We ran r2SCAN on 36H-SiC (P3m1) (+1% biaxial strain in the (0001) plane) and found that its E(ε) − E(0) is 3.927 meV/atom and its mean biaxial stress (tension positive) is 5.976 GPa.

When ZrRhAl5 (P4/mmm) (-2.4% biaxial strain in the (100) plane, other dimensions held) is calculated with r2SCAN (remark: doubtful), the E(ε) − E(0) is 20.82 meV/atom.

We ran PET-OMAD-S (machine-learned potential) on Cu9In2Ge (P4/mmm, tetragonal) ((110) biaxial strain, ε = -1%) and found that its E(ε) − E(0) is 1.472 meV/atom and its mean biaxial stress (tension positive) is -1.799 GPa.

We ran PET-OMat-S (machine-learned potential) on CrV2WN4 (P-6m2, hexagonal) (-1.5% axial strain in the [0001] direction) and found that its E(ε) − E(0) is 4.582 meV/atom and its σ_uniaxial (tensile > 0) is -11.16 GPa.

We ran r2SCAN+D3(BJ) on Sb4Te3 (R-3m) (+1.2% uniaxial strain along [0001]) and found that its E(ε) − E(0) is 0.345 meV/atom and its σ_uniaxial (tensile > 0) is 0.298 GPa.

When cesium hexafluorobromate (CsBrF6) (R-3m, rhombohedral) (-1.5% axial strain in the [0001] direction) is calculated with PET-MAD-S 1.6+D3(BJ) (machine-learned potential), the E(ε) − E(0) is 0.207 meV/atom and the σ_uniaxial (tensile > 0) is -0.255 GPa.

We ran MEAM (force field) on PtCu3 (Pm-3m, cubic) (+3% [110] uniaxial strain, lateral dimensions fixed) and found that its E(ε) − E(0) is 7.610 meV/atom and its σ_uniaxial (tensile > 0) is 6.057 GPa.

We ran r2SCAN+D3(BJ) on InAlSe3 (Cmc2_1, orthorhombic) ((010) biaxial strain, ε = -1.5%) and found that its E(ε) − E(0) is 4.398 meV/atom and its mean biaxial stress (tension positive) is -1.842 GPa.

When Cs2Rb2AgAuP2 (C2) (+3.6% shear strain between [010] and [100]) is calculated with PET-OMat-S+D3(BJ) (machine-learned potential), the E(ε) − E(0) is 0.559 meV/atom and the shear stress σ_s is 0.184 GPa.

When diiron silicide (Fe2Si) (P-3m1, trigonal) ((0001) in-plane biaxial strain of +1%, no out-of-plane cell relaxation) is calculated with PBEsol, the E(ε) − E(0) is 3.924 meV/atom and the mean biaxial stress (tension positive) is 6.091 GPa.

When CuNbO3 (C2/m, monoclinic) (+3% axial strain in the [100] direction) is calculated with PBEsol, the E(ε) − E(0) is 2.315 meV/atom and the σ_uniaxial (tensile > 0) is 2.123 GPa.

We ran SevenNet-l3i5 (machine-learned potential) on VPt2Al4 (R-3m, rhombohedral) (+3% [1-100] uniaxial strain, lateral dimensions fixed) (remark: not the ground state) and found that its E(ε) − E(0) is 8.561 meV/atom and its σ_uniaxial (tensile > 0) is 5.668 GPa.

We ran PET-OMAD-S (machine-learned potential) on lacunar spinel V4GaS8 (F-43m, cubic) ((001) biaxial strain, ε = +1.5%) and found that its E(ε) − E(0) is 2.904 meV/atom and its mean biaxial stress (tension positive) is 1.897 GPa.

When BeAg2SnSe4 (I-42m, tetragonal) ((001) biaxial strain, ε = +2%) is calculated with PET-MAD-S 1.6 (machine-learned potential), the E(ε) − E(0) is 3.934 meV/atom and the mean biaxial stress (tension positive) is 1.234 GPa.

We ran r2SCAN on Cs3RhF6 (C2/m, monoclinic) (+2% [010] uniaxial strain, lateral dimensions fixed) and found that its E(ε) − E(0) is 0.691 meV/atom and its σ_uniaxial (tensile > 0) is 0.925 GPa.

We ran PET-OMat-S (machine-learned potential) on ZrW2NbC4 (C2/m, monoclinic) ((001) in-plane biaxial strain of +2.4%, no out-of-plane cell relaxation) and found that its E(ε) − E(0) is 28.08 meV/atom and its mean biaxial stress (tension positive) is 15.54 GPa.